Q: What does r²SCAN+rVV10 give for Rb2AgSbCl6 in P21/c?
A: The electron occupation of the 5p subshell per antimony atom is 2.0, the electron occupation of the 3p subshell per chlorine atom is 5.6 and the Cl 3p-band center vs. VBM (occupied states) is -3.23 eV.

Task: estimate the r2SCAN meta-GGA result for Ga2 Mn3 Zn1 in P4/mmm.
Answer: ε″ (interband, 3 eV) 16 and ε″ (interband, 5 eV) 8.5

Task: estimate the r²SCAN shifted to the HSE06 gap result for La3 N11 Si6 in P4bm.
Answer: static refractive index n(0) 2.19, optical permittivity ε_opt 4.80, refractive index at a wavelength of 589 nm 2.25, optical birefringence (λ → ∞) 0.058, birefringence at 589 nm 0.062 and Abbe value 30

Task: estimate the r²SCAN+rVV10 result for As2 Ba1 Ti1 in Cmcm (remark: elastically unstable).
Answer: elastic modulus c11 70.6 GPa, elastic modulus c12 34.5 GPa, elastic modulus c13 46.6 GPa, elastic modulus c22 66.2 GPa, elastic modulus c23 22.6 GPa and elastic modulus c33 133 GPa

Q: What does r²SCAN + SOC give for At1 Cd2 P1 in I-42d?
A: The hole-band spin splitting is 0.00 meV, the VB spin-splitting coefficient α is 0.08 eV Å, the spin splitting of the conduction band is 0.00 meV and the spin-splitting parameter α of the conduction band is 0.06 eV Å.

Task: estimate the r²SCAN+U result for Ac2 Bi1 Ni1 O6 in C2/m.
Answer: mean atoms-in-molecules (AIM) basin volume for Bi 14.4 Å^3, mean atoms-in-molecules (AIM) basin volume for Ni 8.7 Å^3, mean atoms-in-molecules (AIM) basin volume for Ac 21.4 Å^3 and mean atoms-in-molecules (AIM) basin volume for O 13.2 Å^3

Q: What does HSE06 hybrid DFT give for Ho1 I6 Rb1 Sn1 in P312 (remark: 4f levels left out)?
A: The calculated electronic band gap is 3.55 eV.

Q: What does r²SCAN+rVV10 shifted to the HSE06 gap give for Cl8 Na2 Pb1 Re1 in P2/m?
A: The static refractive index n(0) is 1.94, the optical permittivity ε_opt is 3.75, the refractive index at a wavelength of 589 nm is 2.08, the optical birefringence (λ → ∞) is 0.161, the birefringence at 589 nm is 0.356 and the optical absorption edge at 1 μm⁻¹ (direct transitions only) is 2.37 eV.

Q: What does r2SCAN meta-GGA give for Ag1 Al5 Ga4 in C2/m?
A: The reflectivity (450 nm) is 89 %, the reflectivity (550 nm) is 91 %, the reflectivity (633 nm) is 91 % and the reflectivity (650 nm) is 91 %.

Task: estimate the r2SCAN meta-GGA result for Fe4 Pd15 Sb1 in P4/mmm.
Answer: Fe 3d partial density of states at the Fermi level per eV per Fe atom 0.42, Pd 4d partial density of states at the Fermi level per eV per Pd atom 0.36, Sb 5s partial density of states at the Fermi level per eV per Sb atom 0.034 and Sb 5p partial density of states at the Fermi level per eV per Sb atom 0.40

Task: estimate the r2SCAN meta-GGA result for Ir1 Rh4 V1 in Cmmm.
Answer: density of states at the Fermi level with spin-orbit coupling 0.61 per eV per atom and spin-orbit-corrected cohesive energy E_coh 5.67 eV atom⁻¹

Task: estimate the r²SCAN+U result for Ca5 Mn8 O21 Sr3 in P1.
Answer: electron occupation of the 3d subshell per manganese atom 4.9, centroid of the occupied Mn 3d PDOS (EF = 0) -4.38 eV, electron occupation of the 2p subshell per oxygen atom 5.2 and centroid of the occupied O 2p PDOS (EF = 0) -3.52 eV